Computed values

1. NH$_{2}$-terminated α-cristobalite SiO$_{2}$(101) surface (4.9 groups per nm²), reaction N-H* + Si2Cl6 → N-Si(SiCl3)Cl2* + HCl (first ligand exchange; SiCl3 = trichlorosilyl), A = 1.63 nm² per surface cell: RPBE//r2SCAN+rVV10 (remark: r2SCAN+rVV10 missed its lab check on barriers; a higher saddle may lie on the way; the surface is metastable, as it has a lower form) ΔE‡ (from the adsorbed state) 0.46 eV, transition state energy with respect to the isolated reactants 1.21 eV, reverse barrier height with respect to the products in their adsorbed state 0.30 eV, overall reaction barrier, maximum energy rise from any state to a subsequent state, including product desorption 1.21 eV